Relaxed structures from a DFT study of O on P's site at the Ga core of the 30° Shockley partial in GaP (F-43m)

They can include metastable forms and reference structures, such as a clean host or a free molecule. Learned potentials proposed many of the starting structures, and made any amorphous part.

The defect in the dipole's cell (Ga288OP287, charge +1), relaxed in r2SCAN:
576
Lattice="20.6184 -18.908 0.9328 19.5518 18.908 -0.8187 0 0 15.4207" pbc="T T T"
P 12.012 9.043 -0.347
Ga 27.622 9.828 -0.273
P 16.534 5.898 -0.177
Ga 25.443 6.673 -0.191
P 18.739 9.034 -0.159
P 25.412 9.03 -0.198
Ga 14.251 9.835 -0.241
Ga 20.968 9.814 -0.151
P 14.272 12.217 -0.223
P 21.075 2.744 -0.064
Ga 16.6 3.54 -0.11
Ga 23.291 3.53 -0.086
P 23.226 5.888 -0.142
Ga 18.767 6.674 -0.144
P 20.966 12.175 -0.12
Ga 16.522 12.983 -0.144
Ga 23.189 12.957 -0.145
P 16.568 15.348 -0.069
P 23.208 15.317 -0.073
Ga 21.191 0.386 0.048
Ga 18.818 16.142 -0.032
P 12.472 -0.441 0.142
Ga 14.63 0.397 0.054
Ga 25.829 -2.744 0.234
Ga 12.493 -2.807 0.279
P 28.163 -6.678 0.389
P 30.416 -3.465 0.397
Ga 10.315 -6.056 0.453
Ga 30.397 -5.85 0.486
P 10.345 -3.742 0.458
P 8.069 -6.738 0.572
Ga 5.861 -2.792 0.689
Ga 32.653 -2.661 0.805
P 5.902 -0.414 0.824
Ga 3.754 0.424 0.929
P 39.591 -0.395 1.037
P 32.837 -0.311 1.09
Ga 37.377 0.414 1.086
P 4.056 2.772 1.157
Ga 6.327 3.54 1.22
P 6.382 5.902 1.319
Ga 33.156 3.623 1.443
P 33.199 5.968 1.48
Ga 8.637 6.657 1.5
P 9.211 -0.601 1.619
P 10.985 2.696 1.625
P 30.951 2.894 1.622
Ga 28.76 6.731 1.618
P 28.744 9.076 1.635
Ga 10.89 9.853 1.557
Ga 13.214 3.529 1.732
P 13.161 5.892 1.656
P 26.563 5.899 1.728
Ga 15.398 6.684 1.731
P 15.379 9.052 1.702
Ga 24.302 9.811 1.739
P 17.728 2.748 1.841
P 24.413 2.746 1.844
Ga 26.62 3.537 1.783
P 19.887 5.889 1.793
Ga 22.112 6.67 1.787
P 22.08 9.03 1.773
Ga 17.618 9.827 1.76
P 17.627 12.192 1.788
P 24.293 12.168 1.766
Ga 19.861 12.974 1.813
P 28.887 -0.395 1.905
Ga 24.553 0.389 1.941
Ga 19.953 3.531 1.853
P 19.903 15.337 1.89
Ga 22.134 16.132 1.878
P 15.657 -0.397 2.034
P 22.338 -0.402 1.976
Ga 11.305 0.373 1.996
Ga 17.869 0.393 1.994
P 18 -16.133 2.115
Ga 20.229 -15.341 2.087
P 20.237 -3.54 2.108
Ga 15.78 -2.755 2.134
Ga 22.46 -2.758 2.111
P 20.293 -12.98 2.164
Ga 15.864 -12.17 2.223
Ga 22.526 -12.197 2.175
P 15.868 -9.817 2.247
P 22.548 -9.834 2.203
Ga 24.783 -9.055 2.246
Ga 18.089 -9.037 2.204
P 18.068 -6.68 2.188
P 24.776 -6.692 2.221
Ga 20.292 -5.898 2.173
P 13.574 -3.557 2.223
P 26.971 -3.541 2.201
Ga 29.196 -2.712 2.249
Ga 30.94 0.63 2.227
Ga 13.613 -5.916 2.265
Ga 27.009 -5.902 2.291
Ga 9.188 -2.889 2.31
P 29.276 -9.869 2.391
Ga 11.417 -9.066 2.378
P 11.404 -6.718 2.402
P 31.528 -6.672 2.44
Ga 6.957 -5.963 2.514
Ga 33.77 -5.895 2.633
P 6.972 -3.61 2.564
Ga 7.206 0.389 2.632
P 33.822 -3.526 2.698
Ga 36.089 -2.764 2.807
P 2.706 -0.406 2.852
Ga 0.505 0.407 2.902
P 36.311 -0.407 3.009
Ga 34.123 0.388 3.059
P 7.495 2.707 3.136
P 34.243 2.766 3.32
Ga 32.097 6.728 3.431
Ga 9.777 3.441 3.478
P 9.772 5.832 3.458
P 29.86 6.022 3.548
P 12.012 9.04 3.508
Ga 29.885 3.701 3.561
Ga 12.011 6.659 3.559
Ga 14.251 9.832 3.62
Ga 27.634 9.83 3.583
P 14.27 12.204 3.637
P 14.353 2.742 3.702
P 27.73 2.758 3.707
Ga 16.591 3.531 3.747
P 16.528 5.893 3.674
P 23.234 5.889 3.712
Ga 18.762 6.675 3.711
Ga 25.451 6.679 3.662
P 18.737 9.038 3.691
P 25.418 9.037 3.656
Ga 20.968 9.82 3.702
P 20.973 12.185 3.73
Ga 16.514 12.977 3.72
Ga 23.2 12.97 3.708
Ga 27.804 0.378 3.847
P 21.082 2.745 3.79
Ga 23.297 3.529 3.768
P 16.562 15.339 3.804
P 23.246 15.336 3.776
Ga 18.804 16.135 3.833
P 19.015 -0.399 3.914
P 25.613 -0.406 3.915
Ga 14.48 0.392 3.933
Ga 21.225 0.388 3.898
P 21.323 -16.137 4.009
Ga 23.565 -15.342 4.022
Ga 19.118 -2.756 4.028
P 12.234 -0.416 4.04
Ga 16.898 -15.338 4.062
P 16.96 -12.976 4.133
P 23.637 -12.981 4.106
Ga 19.183 -12.19 4.1
P 19.198 -9.829 4.128
Ga 21.426 -9.047 4.127
P 21.41 -6.687 4.109
Ga 16.955 -5.902 4.118
Ga 23.641 -5.908 4.133
P 16.904 -3.544 4.058
P 23.588 -3.55 4.062
Ga 12.44 -2.77 4.138
Ga 25.815 -2.757 4.095
Ga 25.88 -12.203 4.169
P 25.913 -9.836 4.187
Ga 14.759 -9.045 4.187
P 14.739 -6.692 4.177
P 28.168 -6.673 4.241
P 30.438 -3.45 4.235
P 12.547 -9.839 4.271
Ga 28.156 -9.052 4.291
Ga 10.259 -5.899 4.318
Ga 30.405 -5.839 4.329
P 10.221 -3.508 4.328
P 8.062 -6.722 4.429
Ga 5.927 -2.791 4.536
Ga 32.722 -2.722 4.644
P 6.165 -0.422 4.632
Ga 3.914 0.396 4.75
Ga 31.016 0.623 4.714
P 39.561 -0.405 4.924
P 33.07 -0.405 5.048
Ga 37.366 0.41 4.988
P 4.08 2.758 5.001
Ga 6.34 3.527 5.06
P 6.39 5.894 5.162
Ga 33.183 3.609 5.28
P 33.21 5.956 5.337
Ga 8.64 6.655 5.347
P 30.99 2.863 5.433
Ga 10.889 9.852 5.407
P 10.942 2.671 5.504
P 13.15 5.873 5.514
Ga 28.761 6.729 5.504
P 28.745 9.074 5.502
Ga 13.194 3.503 5.597
Ga 26.612 3.543 5.624
P 19.888 5.889 5.645
P 26.56 5.903 5.587
Ga 15.393 6.665 5.586
Ga 22.113 6.668 5.638
P 15.381 9.032 5.554
P 22.077 9.027 5.626
Ga 17.618 9.818 5.616
Ga 24.299 9.805 5.593
P 17.632 12.183 5.643
P 24.286 12.162 5.624
P 29.079 -0.339 5.744
P 17.733 2.75 5.692
P 24.407 2.745 5.706
Ga 19.958 3.53 5.706
Ga 19.865 12.971 5.666
P 19.912 15.335 5.741
Ga 22.142 16.137 5.721
P 15.679 -0.403 5.832
Ga 17.886 0.394 5.816
Ga 24.523 0.388 5.836
Ga 20.216 -15.339 5.947
P 22.318 -0.404 5.855
P 17.987 -16.134 5.978
P 20.288 -12.979 6.021
Ga 22.52 -12.19 6.032
P 18.066 -6.682 6.049
Ga 20.289 -5.901 6.031
P 13.577 -3.564 6.045
P 20.233 -3.543 5.97
Ga 15.782 -2.76 5.974
Ga 22.455 -2.761 5.971
Ga 11.175 0.363 6.043
Ga 15.869 -12.175 6.078
P 15.869 -9.82 6.107
P 22.548 -9.829 6.058
Ga 18.089 -9.04 6.062
Ga 24.784 -9.049 6.102
P 24.783 -6.684 6.075
Ga 13.617 -5.922 6.105
Ga 27.02 -5.89 6.139
P 26.993 -3.523 6.051
Ga 29.224 -2.677 6.074
P 29.277 -9.871 6.242
Ga 11.42 -9.077 6.199
P 11.407 -6.728 6.193
P 31.526 -6.673 6.291
Ga 6.949 -5.974 6.379
Ga 9.154 -2.886 6.375
Ga 33.772 -5.91 6.495
P 6.946 -3.626 6.454
P 33.822 -3.543 6.586
Ga 36.083 -2.763 6.68
P 2.735 -0.399 6.655
Ga 0.526 0.406 6.732
Ga 7.074 0.406 6.682
P 36.271 -0.403 6.92
P 7.457 2.734 7.011
P 9.151 -0.594 7.059
Ga 34.074 0.415 7.055
P 34.232 2.781 7.198
Ga 9.753 3.459 7.346
P 9.763 5.842 7.315
Ga 32.094 6.726 7.284
Ga 29.907 3.571 7.403
P 29.885 5.933 7.4
Ga 12.007 6.657 7.413
P 12.013 9.036 7.359
Ga 27.622 9.825 7.44
P 16.533 5.898 7.531
Ga 25.444 6.67 7.522
P 18.738 9.034 7.547
P 25.411 9.027 7.512
Ga 14.259 9.806 7.472
P 14.29 12.174 7.479
P 14.374 2.742 7.555
P 21.078 2.743 7.649
P 27.719 2.772 7.558
Ga 16.6 3.54 7.599
Ga 23.295 3.528 7.628
P 23.226 5.887 7.57
Ga 18.766 6.674 7.564
Ga 20.967 9.814 7.557
P 20.965 12.175 7.587
Ga 16.528 12.97 7.577
Ga 23.188 12.958 7.563
P 23.206 15.318 7.633
Ga 27.915 0.426 7.652
P 16.581 15.336 7.66
Ga 18.826 16.138 7.69
P 18.979 -0.396 7.779
P 25.7 -0.393 7.752
Ga 14.629 0.396 7.763
Ga 21.198 0.386 7.768
P 21.328 -16.138 7.858
Ga 16.897 -15.341 7.93
Ga 23.571 -15.345 7.866
P 16.888 -3.54 7.916
P 23.599 -3.543 7.915
Ga 19.106 -2.754 7.885
Ga 25.826 -2.748 7.939
P 12.471 -0.441 7.851
P 16.96 -12.979 7.993
P 23.638 -12.985 7.953
Ga 19.183 -12.191 7.959
Ga 25.884 -12.214 8.017
P 19.201 -9.83 7.985
P 25.912 -9.844 8.039
Ga 14.748 -9.045 8.042
Ga 21.428 -9.046 7.983
P 14.724 -6.687 8.035
P 21.416 -6.685 7.964
Ga 16.943 -5.899 7.974
Ga 23.646 -5.903 7.986
Ga 12.492 -2.807 7.988
P 12.528 -9.825 8.127
Ga 28.154 -9.059 8.143
P 28.164 -6.678 8.094
P 30.419 -3.459 8.084
Ga 10.313 -6.056 8.161
Ga 30.4 -5.85 8.179
P 10.343 -3.742 8.166
P 8.069 -6.741 8.283
Ga 5.86 -2.792 8.396
Ga 32.675 -2.709 8.496
P 5.899 -0.414 8.531
Ga 3.751 0.423 8.636
P 39.595 -0.401 8.788
Ga 37.379 0.403 8.858
P 4.054 2.771 8.865
Ga 6.325 3.538 8.928
P 32.956 -0.392 9.011
P 6.38 5.9 9.029
Ga 33.169 3.6 9.16
P 33.205 5.951 9.194
Ga 8.635 6.651 9.209
P 9.209 -0.601 9.324
P 10.984 2.695 9.334
P 30.971 2.852 9.35
Ga 28.767 6.718 9.333
P 28.747 9.067 9.347
Ga 10.888 9.836 9.262
Ga 13.213 3.526 9.442
P 13.161 5.889 9.366
P 26.566 5.898 9.442
Ga 15.4 6.673 9.445
P 15.384 9.038 9.419
Ga 24.3 9.81 9.448
Ga 26.626 3.537 9.503
P 19.885 5.89 9.502
Ga 22.11 6.67 9.496
P 22.079 9.03 9.482
Ga 17.622 9.815 9.473
P 17.636 12.179 9.503
P 24.292 12.168 9.474
Ga 19.869 12.967 9.526
P 28.949 -0.377 9.644
P 17.727 2.749 9.551
P 24.419 2.745 9.561
Ga 19.952 3.531 9.563
P 19.916 15.329 9.604
Ga 22.144 16.129 9.59
P 15.654 -0.397 9.744
P 22.354 -0.399 9.698
Ga 11.303 0.372 9.704
Ga 17.867 0.394 9.704
Ga 24.576 0.389 9.675
P 17.997 -16.14 9.84
Ga 20.227 -15.344 9.803
P 20.24 -3.539 9.82
Ga 15.779 -2.756 9.844
Ga 22.464 -2.756 9.824
P 20.291 -12.983 9.876
Ga 15.866 -12.177 9.934
Ga 22.524 -12.198 9.886
P 22.547 -9.835 9.913
Ga 18.089 -9.039 9.914
P 18.069 -6.681 9.899
P 24.775 -6.692 9.93
Ga 20.293 -5.898 9.883
P 13.573 -3.558 9.932
P 26.968 -3.541 9.909
Ga 29.187 -2.708 9.913
P 15.868 -9.822 9.957
Ga 24.782 -9.056 9.955
Ga 13.612 -5.917 9.973
Ga 27.009 -5.904 9.991
Ga 9.187 -2.889 10.018
Ga 31.038 0.582 9.964
P 29.273 -9.875 10.099
Ga 11.417 -9.068 10.081
P 11.403 -6.72 10.109
P 31.525 -6.687 10.142
Ga 6.956 -5.961 10.222
Ga 33.788 -5.979 10.331
P 6.971 -3.609 10.271
Ga 7.208 0.389 10.339
P 33.862 -3.596 10.368
Ga 36.121 -2.775 10.543
P 2.725 -0.409 10.569
Ga 0.53 0.406 10.624
P 36.263 -0.414 10.806
P 7.496 2.707 10.844
Ga 34.076 0.412 11.053
P 34.241 2.79 11.074
Ga 32.096 6.739 11.132
Ga 9.777 3.439 11.188
P 9.772 5.83 11.168
P 12.012 9.035 11.218
Ga 29.903 3.675 11.285
P 29.87 6.002 11.262
Ga 12.011 6.654 11.269
Ga 14.255 9.814 11.338
Ga 27.633 9.833 11.289
P 14.351 2.742 11.412
P 27.743 2.757 11.429
P 16.528 5.89 11.39
P 23.232 5.891 11.422
Ga 18.762 6.671 11.422
Ga 25.449 6.681 11.372
P 18.74 9.033 11.404
P 25.417 9.039 11.365
Ga 20.97 9.816 11.413
P 14.278 12.189 11.356
P 20.978 12.18 11.443
Ga 16.526 12.959 11.434
Ga 23.204 12.968 11.419
P 21.081 2.746 11.5
Ga 16.59 3.529 11.459
Ga 23.295 3.532 11.479
P 16.584 15.321 11.523
P 23.253 15.334 11.488
Ga 18.826 16.129 11.546
P 19.013 -0.398 11.623
P 25.676 -0.395 11.645
Ga 14.476 0.391 11.642
Ga 21.222 0.389 11.607
Ga 27.889 0.383 11.605
P 21.33 -16.137 11.721
Ga 23.57 -15.341 11.732
Ga 19.118 -2.755 11.738
P 12.231 -0.416 11.749
Ga 16.91 -15.337 11.788
P 16.961 -12.974 11.849
P 23.637 -12.982 11.816
Ga 19.185 -12.188 11.812
P 19.2 -9.827 11.839
Ga 21.428 -9.044 11.837
P 21.415 -6.683 11.82
Ga 16.955 -5.9 11.827
Ga 23.646 -5.903 11.844
P 16.904 -3.543 11.767
P 23.599 -3.543 11.774
Ga 12.439 -2.77 11.848
Ga 25.827 -2.748 11.811
Ga 25.88 -12.207 11.88
P 25.908 -9.84 11.897
Ga 14.759 -9.042 11.895
P 14.739 -6.689 11.885
P 30.363 -3.492 11.942
P 12.545 -9.831 11.976
Ga 28.151 -9.067 12.002
P 28.148 -6.687 11.951
Ga 10.259 -5.898 12.025
Ga 30.387 -5.905 12.038
P 10.219 -3.507 12.037
P 8.061 -6.72 12.136
Ga 5.933 -2.791 12.247
Ga 32.651 -3.155 12.277
P 6.18 -0.423 12.343
Ga 3.934 0.396 12.46
Ga 31.28 0.607 12.459
P 39.586 -0.412 12.642
Ga 37.402 0.407 12.714
P 4.086 2.758 12.711
O 33.171 0.061 12.811
Ga 6.345 3.528 12.77
P 6.392 5.895 12.873
Ga 33.182 3.69 13.003
P 33.208 6.014 13.049
Ga 8.641 6.654 13.058
Ga 10.892 9.844 13.121
P 10.942 2.671 13.215
P 31.022 2.859 13.167
P 13.149 5.873 13.227
Ga 28.757 6.736 13.205
P 28.743 9.08 13.206
Ga 13.194 3.503 13.308
Ga 26.611 3.546 13.337
P 26.559 5.906 13.295
Ga 15.392 6.665 13.302
Ga 22.112 6.669 13.349
P 15.381 9.033 13.275
P 22.078 9.027 13.337
Ga 17.621 9.812 13.329
Ga 24.3 9.806 13.304
P 24.288 12.163 13.336
P 17.732 2.749 13.403
P 24.406 2.747 13.413
Ga 19.955 3.531 13.415
P 19.888 5.889 13.356
P 17.637 12.176 13.359
Ga 19.871 12.966 13.378
Ga 22.151 16.135 13.433
P 15.676 -0.402 13.541
P 29.228 -0.332 13.489
Ga 17.882 0.393 13.524
Ga 24.524 0.389 13.538
P 19.922 15.329 13.454
P 22.319 -0.403 13.558
P 18.006 -16.134 13.695
Ga 20.231 -15.333 13.659
P 20.293 -12.974 13.732
Ga 22.524 -12.186 13.743
Ga 20.292 -5.897 13.741
P 20.236 -3.539 13.68
Ga 15.781 -2.76 13.683
Ga 22.458 -2.758 13.681
Ga 15.877 -12.154 13.79
P 15.873 -9.805 13.817
P 22.55 -9.825 13.769
Ga 18.094 -9.031 13.772
Ga 24.787 -9.046 13.814
P 18.069 -6.675 13.758
P 24.786 -6.679 13.787
Ga 13.617 -5.92 13.814
P 13.576 -3.562 13.754
P 27.004 -3.516 13.766
Ga 29.235 -2.671 13.838
Ga 11.175 0.363 13.756
Ga 11.417 -9.07 13.905
P 11.406 -6.723 13.901
Ga 27.023 -5.886 13.859
P 29.277 -9.871 13.954
P 31.52 -6.676 14.009
Ga 6.951 -5.973 14.089
Ga 9.156 -2.886 14.087
Ga 33.764 -5.903 14.195
P 6.948 -3.625 14.166
P 33.8 -3.477 14.282
Ga 36.093 -2.738 14.361
P 2.758 -0.402 14.363
Ga 0.557 0.407 14.436
Ga 7.079 0.407 14.396
Ga 33.973 0.503 14.54
P 36.182 -0.376 14.57
P 7.459 2.736 14.723
P 9.153 -0.595 14.775
P 34.235 2.834 14.893
P 9.764 5.845 15.027
Ga 32.084 6.752 15
Ga 9.755 3.461 15.058
Ga 29.896 3.598 15.107
P 29.876 5.955 15.101
Ga 12.009 6.662 15.125
Ga 27.922 0.414 15.337
P 14.375 2.742 15.266
P 27.719 2.767 15.26
P 25.696 -0.391 15.443
P 18.975 -0.396 15.485
P 21.34 -16.136 15.568
Ga 16.908 -15.321 15.633
Ga 23.58 -15.343 15.577
P 16.888 -3.538 15.625
P 23.601 -3.541 15.625
Ga 19.105 -2.753 15.594
P 16.965 -12.963 15.702
P 23.642 -12.982 15.663
Ga 19.188 -12.183 15.669
Ga 25.887 -12.212 15.728
P 19.204 -9.823 15.695
Ga 21.431 -9.042 15.694
P 14.724 -6.681 15.745
P 21.418 -6.682 15.674
Ga 16.944 -5.896 15.684
Ga 23.648 -5.901 15.699
P 12.525 -9.805 15.839
P 25.914 -9.842 15.751
Ga 14.749 -9.037 15.754
Ga 28.155 -9.058 15.857
